Simulation summary

* wurtzite AlN (space group P63mc), vacancy of N next to interstitial H, charge -1, spin 1/2, about C1 symmetry, nucleus: N with 4 Al at 1.85 to 1.94 Å, 4.85 Å from the atom with the most spin: HSE06 hybrid DFT isotropic ¹⁴N hyperfine coupling a 16.1 MHz, axial ¹⁴N hyperfine coupling b (A∥ = a + 2b) 1.49 MHz, quadrupole coupling eQVzz/h of ¹⁴N -0.31 MHz, field-gradient asymmetry η 0.31, net spin on the atom (in its Voronoi cell) 0.037 electrons, net s spin on the atom (in its PAW sphere) 0.005 electrons
* wurtzite gallium nitride (space group P63mc), V_Ga–Ge_Ga center, charge -1, spin 1/2, about Cs symmetry, nucleus: N with 3 Ga at 1.85 to 1.86 Å, 3.49 Å from the atom with the most spin, mean of 2 alike: r2SCAN on HSE06 geometries (remark: in a test radical the isotropic part was over 25% off the all-electron value) isotropic ¹⁴N hyperfine coupling a 5.17 MHz, axial ¹⁴N hyperfine coupling b (A∥ = a + 2b) 2.51 MHz
* beta-silicon nitride, P_Si–B_Si center, charge -1, spin 1/2, about C1 symmetry, nucleus: N with 1 P at 1.72 Å and 2 Si at 1.74 to 1.75 Å, 1.72 Å from the atom with the most spin: HSE06 hybrid DFT (remark: this charge is never the stable one) isotropic ¹⁴N hyperfine coupling a 26.7 MHz, axial ¹⁴N hyperfine coupling b (A∥ = a + 2b) 3.14 MHz, quadrupole coupling eQVzz/h of ¹⁴N -3.20 MHz, field-gradient asymmetry η 0.54, net spin on the atom (in its Voronoi cell) 0.075 electrons, net s spin on the atom (in its PAW sphere) 0.009 electrons
* sinoite (disilicon dinitride oxide), V_Si–V_O center, charge -1, spin 1/2, about C1 symmetry, nucleus: N with 3 Si at 1.71 to 1.76 Å, 2.66 Å from the atom with the most spin: PBEsol on HSE06 geometries isotropic ¹⁴N hyperfine coupling a 6.56 MHz, axial ¹⁴N hyperfine coupling b (A∥ = a + 2b) 2.69 MHz, quadrupole coupling eQVzz/h of ¹⁴N -1.96 MHz, net spin on the atom (in its Voronoi cell) 0.049 electrons
* zinc blende gallium arsenide (space group F-43m), V_Ga–N_As center, charge -2, spin 1/2, about C1 symmetry, nucleus: N with 3 Ga at 1.92 Å, part of the defect, 4.27 Å from the atom with the most spin: HSE06 hybrid DFT isotropic ¹⁴N hyperfine coupling a -0.02 MHz, axial ¹⁴N hyperfine coupling b (A∥ = a + 2b) 0.13 MHz, quadrupole coupling eQVzz/h of ¹⁴N -3.64 MHz, field-gradient asymmetry η 0.04, net spin on the atom (in its Voronoi cell) 0.003 electrons, net p spin on the atom (in its PAW sphere) 0.002 electrons
* cubic yttrium oxide (space group Ia-3), point defect N_O, charge +2, spin 1/2, about C1 symmetry, nucleus: N with 1 O at 1.38 Å and 3 Y at 2.30 to 2.58 Å, part of the defect and with the most spin: HSE06 hybrid DFT isotropic ¹⁴N hyperfine coupling a 21.0 MHz, axial ¹⁴N hyperfine coupling b (A∥ = a + 2b) 34.5 MHz, quadrupole coupling eQVzz/h of ¹⁴N -7.55 MHz, field-gradient asymmetry η 0.42, net spin on the atom (in its Voronoi cell) 0.703 electrons, net s spin on the atom (in its PAW sphere) 0.016 electrons
* monoclinic hafnium oxide, N_i–Si_Hf center, charge 0, spin 1/2, about C1 symmetry, nucleus: N with 1 O at 1.33 Å, 1 Si at 1.87 Å and 2 Hf at 2.32 to 2.77 Å, part of the defect and with the most spin: HSE06 hybrid DFT (remark: this charge is never the stable one) isotropic ¹⁴N hyperfine coupling a 28.6 MHz, axial ¹⁴N hyperfine coupling b (A∥ = a + 2b) 37.7 MHz, quadrupole coupling eQVzz/h of ¹⁴N -5.23 MHz, field-gradient asymmetry η 0.55, net spin on the atom (in its Voronoi cell) 0.721 electrons, net s spin on the atom (in its PAW sphere) 0.019 electrons
* h-BN (space group P63/mmc), vacancy of N, at the measured lattice, charge 0, spin 1/2, about Cs symmetry, nucleus: N with 3 B at 1.44 to 1.48 Å, 2.81 Å from the atom with the most spin, mean of 2 alike: PBEsol on HSE06 geometries isotropic ¹⁴N hyperfine coupling a -2.04 MHz, axial ¹⁴N hyperfine coupling b (A∥ = a + 2b) 0.30 MHz, quadrupole coupling eQVzz/h of ¹⁴N 0.74 MHz, net spin on the atom (in its Voronoi cell) 0.006 electrons